| Compound | Symmetry | Theory | Result | experiment |
|---|---|---|---|---|
| Cr2Mo4O9 | No. 60 | r²SCAN+U | crystal density 6.42 g/cm^3; energy relative to the most stable decomposition products 62 meV per atom | - |
| V2CrMn4Ga | I4/mmm | r²SCAN | crystal density 6.65 g/cm^3; energy relative to the most stable decomposition products 7 meV per atom; cohesive energy per atom 3.78 eV per atom; DOS at EF 0.28 per eV per atom | - |
| Bi2Pa2NpHfO12 | No. 6 | HSE | crystal density 10.42 g/cm^3; energy relative to the most stable decomposition products 45 meV per atom | - |
| Ni4Sb3Te2 | No. 166 | r²SCAN | crystal density 7.90 g/cm^3; energy relative to the most stable decomposition products 82 meV per atom; cohesive energy per atom 3.60 eV per atom; DOS at EF 0.47 per eV per atom | - |
| YMnSiO5 | No. 15 | r²SCAN | crystal density 4.63 g/cm^3; energy relative to the most stable decomposition products 19 meV per atom; cohesive energy per atom 6.32 eV per atom | - |
| LaYCrO6 | P-1 | r²SCAN | crystal density 5.16 g/cm^3; cohesive energy per atom 6.19 eV per atom | - |
| SrTiO | No. 164 | r²SCAN | crystal density 4.78 g/cm^3; energy relative to the most stable decomposition products 472 meV per atom; cohesive energy per atom 4.64 eV per atom; DOS at EF 0.54 per eV per atom | - |
| Ni5As4 | No. 31 | r²SCAN+rVV10 | crystal density 8.06 g/cm^3; cohesive energy per atom 4.37 eV per atom; DOS at EF 0.462 per eV per atom | - |
| ZnCo3N4 | No. 215 | r²SCAN | crystal density 6.03 g/cm^3; energy relative to the most stable decomposition products 244 meV per atom; cohesive energy per atom 4.14 eV per atom; DOS at EF 0.56 per eV per atom | - |
| CoPt2Te4 | No. 156 | r²SCAN+rVV10 | crystal density 9.87 g/cm^3; energy relative to the most stable decomposition products 15 meV per atom; cohesive energy per atom 4.24 eV per atom; DOS at EF 0.48 per eV per atom | - |
| Sc4ZrO2N4 | No. 12 | r²SCAN | crystal density 4.37 g/cm^3; cohesive energy per atom 6.69 eV per atom | - |
| La2PdAs2 | P63/mmc | r²SCAN | crystal density 6.98 g/cm^3; energy relative to the most stable decomposition products 1 meV per atom; cohesive energy per atom 5.11 eV per atom; DOS at EF 0.12 per eV per atom | - |
| K2ZnSn | No. 194 | r²SCAN+rVV10 | crystal density 3.34 g/cm^3; cohesive energy per atom 1.92 eV per atom; DOS at EF 0.01 per eV per atom | - |
| MgBe4C2HF | No. 186 | r²SCAN | crystal density 2.37 g/cm^3; energy relative to the most stable decomposition products 263 meV per atom; cohesive energy per atom 4.54 eV per atom | - |
| A-type lanthanum oxide | - | r²SCAN | crystal density 6.58 g/cm^3; energy relative to the most stable decomposition products -446 meV per atom; cohesive energy per atom 6.96 eV per atom | density = 6.51 g/cm³ (theoretical full density), cohesive energy = 7.052 eV per atom (heats of formation) |
| YAlAs2 | No. 140 | r²SCAN+rVV10 | crystal density 5.33 g/cm^3; energy relative to the most stable decomposition products 242 meV per atom; cohesive energy per atom 4.53 eV per atom; DOS at EF 0.15 per eV per atom | - |